We ran SevenNet-0 (machine-learned potential) on Ti3CN2 [P-3m1] and found that its elastic stiffness c44 is 186.9 GPa, its Poisson's ratio (Voigt–Reuss–Hill average) is 0.276, its longitudinal wave velocity of the polycrystalline aggregate is 9.810 km s⁻¹, its transverse acoustic velocity v_T in polycrystalline form is 5.456 km s⁻¹ and its Debye characteristic temperature from elastic data is 845.4 K.